Simulation summary

TiPtAu(001) surface [P4/nmm], 8.5 Å slab by AM05 -> workfunction 4.76 eV
HfPtSi [Pnma], Nb-for-Hf substitution, 1 in every 8 substituted by r²SCAN+D3(BJ)+SOC (remark: doubtful: it includes the strain energy of another functional's geometry) -> ΔE_sub 0.91 eV
Cs2TlTiCl6 [Fm-3m] by DFT-PBEsol -> maximum spin magnetic moment on a single atom 0.821 μB
Pb3Zn2S2Te3(010) surface [Cm], 8.2 Å slab by DFT (r2SCAN) -> ionisation energy 5.04 eV
strontium tetraborate [Pmn2_1], N-for-O substitution (site 3 of 4), 1 in every 28 substituted by hybrid DFT (HSE06) -> ΔE_sub 5.26 eV
cobalt pyroborate [P-1], Cr-for-Co substitution (site 2 of 2), 1 in every 8 substituted by hybrid DFT (HSE06) -> computed largest spacing between adjacent energy levels near the Fermi level 1.562 eV, computed HOMO-LUMO energy gap ΔEHL 1.562 eV, total magnetization of the cell 23 μB
ZrTi2TaN4 [P2/m] by hybrid DFT (HSE06) -> density of states N(E) averaged over approximately EF ± 0.4 eV 0.338 states/eV per atom
AgCu6(010) surface [Immm], 3.5 Å slab by DFT (r2SCAN) (remark: doubtful) -> density of states N(E) averaged over approximately EF ± 0.2 eV 0.354 states/eV per atom
ScTiGe4(010) surface [Amm2], 9.3 Å slab by MACE-MPA-0 (machine-learned potential) (remark: doubtful: the cell's symmetry or starting geometry may have kept it from a lower structure) -> surface formation energy 1.43 J/m2
Sc4TeSe3 [Pmmm], neutral Se antisite on the Te site, periodic cell with 32 atoms by DFT (r2SCAN) -> average outward movement of the atoms coordinating the defect site -0.158 Å, maximum host-atom displacement 0.162 Å
NbNiGe [Pnma], (010) surface, 7.5 Å film by DFT-PBEsol -> surface formation energy 2.56 J/m2
Hf4NbMoC6 [Amm2] by HISS+SOC -> density of states N(E) averaged over approximately EF ± 0.4 eV 0.348 states/eV per atom